| crystal | symmetry | system | functional | remark | result |
|---|---|---|---|---|---|
| Ti$_{4}$Al | I4/m | keeping the Zr$_{4}$Al lattice | r2SCAN | - | orientationally averaged ρλ figure of merit 16.76 10⁻¹⁶ Ω m²; ab-plane ρ × λ 19.17 10⁻¹⁶ Ω m²; ρ × λ parallel to the c axis 13.39 10⁻¹⁶ Ω m² |
| Zn$_{2}$SnTe$_{2}$Se$_{2}$ | P2 | external pressure of 6 GPa | PBEsol | without LO-TO splitting | highest optical phonon frequency at Γ 238 cm⁻¹ |
| In2GaAlP4 | Cm | -3.6% biaxial strain in the (100) plane | r2SCAN+D4 | - | volume per atom 21.6 Å3/atom |
| strontium scandate | C2/m | - | vdW-DF-C09 | - | formation energy per atom -3.50 eV atom⁻¹ |